Simulation summary

compound  symmetry  system  method  remark  substitution energy [eV]
In$_5$Ga$_2$P$_5$As$_2$  Imm2, no. 44  As-site Sb (Sb$_{As}$) (next to 4 In), 1 in 4  hybrid DFT (HSE06)  -  0.66
Hg8SeTe7  P-42m  Bi substituting for Te (site 2 of 4), 1 in 14  DFT (LDA)  doubtful: it includes the strain energy of another functional's geometry  1.01
RuAsO$_4$  I4$_1$md, no. 109  O-site H (H$_{O}$) (next to 2 As and 1 Ru), 1 in 16  MACE-MPA-0 (machine-learned potential)  -  1.99
ordered Ga$_{0.75}$Al$_{0.25}$As$_{0.75}$Sb$_{0.25}$  R3m, no. 160  As-site Se (Se$_{As}$) (site 2 of 3), 1 in 12  DFT-PBEsol  doubtful  0.15
CaFeSbO$_5$  C2/c, no. 15  Fe-site Ni (Ni$_{Fe}$), 1 in 4  DFT (r2SCAN)  -  2.09
Y3Ag3Al8  C2/m  Ge substituting for Al (5-fold site), 1 in 16  PET-OMat-S (machine-learned potential)  -  -0.02
Cr3Si-type Ti$_3$Pt  -  Ti-site Ir (Ir$_{Ti}$), 1 in 24  DFT-PBEsol  -  -1.25
ordered Mg$_{0.25}$Zn$_{0.75}$S$_{0.5}$Se$_{0.5}$  P3m1, no. 156  S-site As (As$_{S}$) (site 2 of 4), 1 in 12  PET-OMat-S (machine-learned potential)  -  1.94
Ca$_2$BiAs  P4/mmm, no. 123  Bi-site Sn (Sn$_{Bi}$), 1 in 8  hybrid DFT (HSE06)  -  0.41
β-zirconium monosilicide  Cmcm, no. 63  Si-site In (In$_{Si}$), 1 in 12  hybrid DFT (HSE06)  -  1.84
Hf$_3$Zr$_2$C$_4$N  R$\bar{3}$m, no. 166  N-site P (P$_{N}$), 1 in 4  DFT (r2SCAN)  -  2.76
BaGaGe  P63/mmc  La substituting for Ba (site 2 of 2), 1 in 12  SOGGA11  doubtful: it includes the strain energy of another functional's geometry  -0.43
Rb$_2$LiFeF$_6$  Fm$\bar{3}$m, no. 225  Fe-site Sn (Sn$_{Fe}$), 1 in 4  DFT-PBEsol  doubtful: two programs disagree under PBEsol  -0.86
LiNi$_2$P$_2$  I4/mmm, no. 139  Li-site Cd (Cd$_{Li}$), 1 in 5  PET-MAD-S 1.6 (machine-learned potential)  -  1.87
La$_2$Pd$_4$AuSb$_3$  C222, no. 21  Pd-site Pt (Pt$_{Pd}$) (site 2 of 3), 1 in 12  hybrid DFT (HSE06)  doubtful: it includes the strain energy of another functional's geometry  0.10
In$_4$Ga$_3$P$_6$As  Imm2, no. 44  P-site Sb (Sb$_{P}$) (site 6 of 6), 1 in 12  hybrid DFT (HSE06)  doubtful: it includes the strain energy of another functional's geometry  0.67
Ca3LaTi4O12  Pm  N substituting for O (site 4 of 8), 1 in 24  SevenNet-l3i5 (machine-learned potential)  -  2.95
BaIr$_2$In$_9$  P6/mmm, no. 191  In-site Zn (Zn$_{In}$) (10-fold site), 1 in 18  vdW-DF-cx  doubtful: it includes the strain energy of another functional's geometry  0.21
Hf$_2$SnS$_3$Se$_3$  P3m1, no. 156  Sn-site Pb (Pb$_{Sn}$), 1 in 4  DFT (LDA)  doubtful: it includes the strain energy of another functional's geometry  1.25
Mg$_6$RhAg  C2/m, no. 12  Mg-site In (In$_{Mg}$) (13-fold site), 1 in 24  PET-OMat-S (machine-learned potential)  -  0.01
ordered Mg$_{2.5}$Zn$_{0.5}$Ga  P6$_3$/mmc, no. 194  Zn-site Cu (Cu$_{Zn}$), 1 in 6  WC  doubtful: it includes the strain energy of another functional's geometry  -0.30
Ta$_2$Ti$_3$C$_5$  R$\bar{3}$m, no. 166  C-site Ge (Ge$_{C}$) (next to 6 Ti), 1 in 20  r2SCAN+SOC  doubtful: it includes the strain energy of another functional's geometry  3.57
Sn$_5$Te$_7$  P$\bar{3}$m1, no. 164  Te-site Br (Br$_{Te}$) (site 1 of 4), 1 in 21  rVV10  -  -1.30
La$_3$Y$_5$S$_8$  R$\bar{3}$m, no. 166  S-site P (P$_{S}$) (next to 2 La and 4 Y), 1 in 16  PET-MAD-S 1.6 (machine-learned potential)  -  0.73